[HSE06-D3(BJ)//r²SCAN+rVV10] otherwise bare InAs(110), reaction AsH2C(CH3)3(g) + CH3* → AsHC(CH3)3* + CH4(g) (exchange with a surface group; the molecule's H atom bonds to the surface group's C atom, and the rest of the molecule stays on the surface) at a surface In atom, H on an adjacent As, 1.57 nm² surface cell (remark: not checked against measurements): energy barrier measured from the adsorbed state = 1.14 eV, transition state energy with respect to the isolated reactants = -0.13 eV, activation energy of the reverse reaction starting from the adsorbed products = 1.45 eV
[r²SCAN+rVV10] isolated slab with 8 metal-atom layers built from bulk P42/nmc Hf0.5Zr0.5O2 in the (100) orientation, hkl referred to a 3.6×3.6×5.2 Å cell, Hf/Zr alternating planes, each face with 1 × (2 N for 3 O) per 37 Å² (remark: not checked against measurements; it may have no barrier to the lower form; only metastable): surface energy γ (mean of both faces, relative to the crystal and free NH3 and H2O at 0 K) = 3.85 J m⁻², formation energy relative to bulk monoclinic P21/c and gas-phase NH3 and H2O at 0 K = 1209.6 meV per cation, energy relative to the most stable structure found for this film = 48 meV per cation, vacuum-level difference ΔE_vac between the two sides (absolute value) = 0.23 eV
[DFT (r2SCAN)] In-Ga-Zn oxide (amorphous, 3:1:1 metal atomic ratio), O atom (bonded to 4 In; 3.32 Å from the defect) at an O vacancy with one H 4.0 Å away (charge -1; as H on metal; the missing O was bonded to 2 In and 2 Zn; the metals nearest to the vacant site are Ga at 1.6 Å, In at 1.6 Å, Zn at 2.1 Å, Ga at 3.2 Å and Zn at 3.4 Å) (remark: such values missed their lab check; a learned potential made the glass; it may ionize in a larger cell; metals trap two of the electrons, and in HSE06 such forms are almost never as stable as charge +1): C_Q (e²qQ/h) of ¹⁷O = -2.07 MHz, quadrupolar asymmetry parameter η_Q = 0.48
[ωB97X-D3(BJ)] transition state for the gas-phase ligand-exchange reaction In(CH3)3 + SiF4 → In(CH3)2F + SiF3CH3, singlet pathway: In-C distance (breaking bond) = 2.29 angstrom, In-C Mayer bond order (breaking bond) = 0.62, Si-F distance (breaking bond) = 1.64 angstrom, Si-F Mayer bond order (breaking bond) = 0.92, length of the forming In–F bond = 2.32 angstrom, Mayer bond index for the forming In-F bond = 0.14
[LC-ωPBE-D3(BJ)/SMD//B3LYP-D4 with no outer waters and a literature proton hydration energy] the aqueous equilibrium [Pt(C3H4N2)(H2O)3]²⁺ ⇌ [Pt(C3H4N2)(OH)(H2O)2]⁺ + H⁺, ligand, in any protonation state: imidazole (remark: the same calculation in ωB97M-V/SMD missed its lab check; the method's mean absolute error on like measurements is 4.1 log units): pKa (25 °C) = 1.0
[DD-r²SCAN] 4H-SiC, B–Si complex (BC–SiC), lowest-energy configuration for each charge state (remark: not checked against measurements): relaxation volume of the defect with charge -1, electron chemical potential at the VBM = 20.9 Å^3, relaxation volume in charge state -1 with the Fermi level at the conduction band minimum = 20.4 Å^3, change in formation energy per unit tensile biaxial strain in the (001) plane for charge state -1 with the Fermi level at the valence band maximum = -514 meV/%, strain sensitivity of the defect formation energy under [100] uniaxial tensile stress, signed minimum over orientations (q = -1, Fermi level at VBM) = -209 meV/%, upper limit over orientations of the formation energy vs. tensile strain slope, uniaxial stress along [100], charge -1, Fermi energy at the valence band edge = -197 meV/%
[r²SCAN molecular dynamics] GaN(10-10):F,H (F on each top Ga, H on each top N), recoil ejection of GaF from the surface, single trajectory, recoil energy 11.17 eV, whole GaF group kicked along the outward surface normal, 3 Ga–N bonds to the surface, group's Ga atom 1.60 Å below the topmost atom, 0.99 nm² cell, 0 K: increase in potential energy at t = 155.8 fs = 8.30 eV
[binary-encounter-Bethe (BEB) theory on G0W0 levels//ωB97X-D3(BJ)] gaseous GeBr4, name: germanium tetrabromide (remark: this method missed its lab check): total electron-impact ionization cross section at the peak = 19.7 Å²